silicon carbide [No. 194]; GFN1-xTB (tight binding); total-energy difference E − E_R3m 853.0 meV atom⁻¹